Calculations on a Zn atom (bonded to 4 O at 1.93 to 2.07 Å) in amorphous In-Ga-Zn oxide (In:Ga:Zn = 2:1:3) (defect-free, quenched sample 3) with LAK on r²SCAN geometries (remark: such values missed their lab check; a learned potential made the glass) yield a C_Q(⁶⁷Zn) of 13.6 MHz.
With DFT-r2SCAN, we obtain for a Zn atom (neighbours O at 1.92, 2.12 and 2.13 Å; H at 1.72 Å; nearest metal Zn at 2.97 Å; 1.72 Å from the defect) at an O vacancy with one H 4.3 Å away (charge -1; as H on metal; the missing O was bonded to 2 In and 2 Zn; the metals nearest to the vacant site are In at 1.7 Å, Zn at 1.9 Å, Zn at 2.0 Å, Zn at 2.6 Å and Zn at 3.3 Å) in amorphous In-Ga-Zn oxide (In:Ga:Zn = 1:1:2) (remark: such values missed their lab check; a learned potential made the glass; it may ionize in a larger cell; metals trap two of the electrons, and in HSE06 such forms are almost never as stable as charge +1; includes a lasting rearrangement of the glass) a C_Q(⁶⁷Zn) of -23.4 MHz and an asymmetry parameter η of the electric field gradient tensor of 0.26.
Calculations on a Zn atom (bonded to 4 O; 3.06 Å from the defect) at an O vacancy holding two H (charge +2; as one H on metal and a hydroxyl; the missing O was bonded to 4 Zn; nearest metals Zn at 1.9 Å, Zn at 1.9 Å, Zn at 2.3 Å, Zn at 2.9 Å and Zn at 3.1 Å) in amorphous Ga-Zn oxide (Ga:Zn = 1:5) with LAK on r²SCAN geometries (remark: such values missed their lab check; a learned potential made the glass) yield a C_Q(⁶⁷Zn) of 18.6 MHz.
Calculations on a Zn atom (bonded to 4 O; 3.28 Å from the defect) at interstitial H (charge -1; as a hydroxyl; nearest metals Zn at 2.2 Å, Zn at 2.4 Å, Ga at 2.5 Å, Ga at 3.0 Å and Ga at 3.0 Å) in non-crystalline Ga-Zn oxide of metal composition Ga:Zn = 1:1 with HSE06 on r²SCAN geometries (remark: such values missed their lab check; a learned potential made the glass; metals trap two of the electrons; includes a lasting rearrangement of the glass) yield a C_Q(⁶⁷Zn) of 26.1 MHz.
Calculations on a Zn atom (bonded to 3 O; to 4 O without the defect; 2.32 Å from the defect) at interstitial H (charge -1; as a hydroxyl; nearest metals Zn at 2.2 Å, Zn at 2.3 Å, Zn at 2.4 Å, Zn at 2.4 Å and Zn at 2.5 Å) in non-crystalline In-Zn oxide of metal composition In:Zn = 1:5 with DFT-r2SCAN (remark: such values missed their lab check; a learned potential made the glass; metals trap two of the electrons, and in HSE06 such forms are almost never as stable as charge +1; includes a lasting rearrangement of the glass) yield a C_Q(⁶⁷Zn) of -19.0 MHz and an asymmetry parameter η of the electric field gradient tensor of 0.40.
Calculations on a Zn atom (bonded to 4 O; 3.43 Å from the defect) at interstitial H (charge -1; as H on metal; nearest metals Zn at 1.9 Å, In at 1.9 Å, Zn at 1.9 Å, Zn at 3.2 Å and Zn at 3.2 Å) in non-crystalline In-Zn oxide of metal composition In:Zn = 1:2 with DFT-r2SCAN (remark: such values missed their lab check; a learned potential made the glass; usually not the lowest form at this charge; includes a lasting rearrangement of the glass; the sign means little, as η is near 1) yield a C_Q(⁶⁷Zn) of -10.3 MHz and an asymmetry parameter η of the electric field gradient tensor of 0.98.
Calculations on a Zn atom (bonded to 4 O; 3.00 Å from the defect) at interstitial H (charge -1; as H on metal; nearest metals In at 1.9 Å, In at 2.0 Å, Zn at 2.5 Å, Zn at 2.8 Å and In at 3.0 Å) in non-crystalline In-Zn oxide of metal composition In:Zn = 2:1 with HSE06 on r²SCAN geometries (remark: such values missed their lab check; a learned potential made the glass; usually not the lowest form at this charge) yield a C_Q(⁶⁷Zn) of 32.8 MHz.
With LAK on r²SCAN geometries, we obtain for a Zn atom (with a share of the trapped electrons; neighbours O at 1.98 and 1.99 Å; nearest metal In at 2.55 Å; 5.41 Å from the defect) at interstitial H (charge -1; as a hydroxyl; nearest metals Ga at 2.5 Å, In at 2.7 Å, Ga at 2.7 Å, In at 2.9 Å and Ga at 3.1 Å) in amorphous In-Ga-Zn oxide (In:Ga:Zn = 3:1:1) (remark: such values missed their lab check; a learned potential made the glass; it may ionize in a larger cell; metals trap two of the electrons, and in HSE06 such forms are almost never as stable as charge +1; includes a lasting rearrangement of the glass) a C_Q(⁶⁷Zn) of 34.2 MHz and an asymmetry parameter η of the electric field gradient tensor of 0.11.